Calculated properties

[r²SCAN] nickel platinum silicide (NiPtSi₂) (space group P2₁/m, No. 11): mean Bader charge (Ni) = -0.31 e, mean Bader charge (Pt) = -1.35 e, mean Bader charge (Si) = 0.83 e
[r²SCAN] Re-Ga compound ReGa₄ (space group Im-3m, No. 229): mean Bader charge (Re) = -0.69 e, mean Bader charge (Ga) = 0.17 e
[r²SCAN] yttrium vanadium boride (YVB₄) (space group P6/mmm, No. 191): mean Bader charge (Y) = 1.40 e, mean Bader charge (V) = 1.39 e, mean Bader charge (B) = -0.70 e
[r2SCAN+rVV10] barium tin phosphide (Ba₂SnP₂) (space group P2₁/c, No. 14): mean Bader charge (Ba) = 1.33 e, mean Bader charge (Sn) = 0.20 e, mean Bader charge (P) = -1.42 e
[r²SCAN] scandium palladium silicide (ScPd₃Si₂) (space group C2/m, No. 12): mean Bader charge (Sc) = 1.67 e, mean Bader charge (Pd) = -0.82 e, mean Bader charge (Si) = 0.40 e
[r²SCAN] gallium aluminum arsenide (Ga₇AlAs₈) (space group F-43m, No. 216): mean Bader charge (Ga) = 0.77 e, mean Bader charge (Al) = 2.08 e, mean Bader charge (As) = -0.93 e
[r²SCAN] Pt-Zn-Sn compound PtZnSn (space group F-43m, No. 216): mean Bader charge (Pt) = -1.31 e, mean Bader charge (Zn) = 0.52 e, mean Bader charge (Sn) = 0.79 e
[r²SCAN] Zr₉O₂N₄ (space group P-3c1, No. 165): mean Bader charge (Zr) = 1.18 e, mean Bader charge (O) = -1.49 e, mean Bader charge (N) = -1.92 e
[r2SCAN+U] europium nickel vanadium oxide (EuNi₂V₂O₈) (space group R-3, No. 148): mean Bader charge (Eu) = 1.74 e, mean Bader charge (Ni) = 1.38 e, mean Bader charge (V) = 2.23 e, mean Bader charge (O) = -1.12 e
[r2SCAN+U+rVV10] RbAgMn2Br8 (space group P-3): mean Bader charge (Rb) = 0.88 e, mean Bader charge (Ag) = 0.70 e, mean Bader charge (Mn) = 1.32 e, mean Bader charge (Br) = -0.53 e
[r²SCAN] Y-Ir compound Y₃Ir₂ (space group R-3c, No. 167): mean Bader charge (Y) = 1.57 e, mean Bader charge (Ir) = -2.35 e
[r²SCAN] Sc6Mg2ON (space group Fm-3m): mean Bader charge (Sc) = 0.67 e, mean Bader charge (Mg) = -0.12 e, mean Bader charge (O) = -1.60 e, mean Bader charge (N) = -2.15 e
[r²SCAN] Sr-Sc-Al compound SrSc₄Al₅ (space group P4/mmm, No. 123): mean Bader charge (Sr) = 1.14 e, mean Bader charge (Sc) = 1.30 e, mean Bader charge (Al) = -1.27 e
[r²SCAN] Sc-Pt-Au compound Sc₆PtAu₅ (space group Immm, No. 71): mean Bader charge (Sc) = 1.66 e, mean Bader charge (Pt) = -1.98 e, mean Bader charge (Au) = -1.60 e
[r²SCAN] Mg2PtGa (space group P63/mmc): mean Bader charge (Mg) = 1.54 e, mean Bader charge (Pt) = -3.08 e, mean Bader charge (Ga) = 0.00 e
[r²SCAN] BaRhSiN (space group P4/nmm, No. 129): mean Bader charge (Ba) = 1.43 e, mean Bader charge (Rh) = -1.02 e, mean Bader charge (Si) = 1.62 e, mean Bader charge (N) = -2.03 e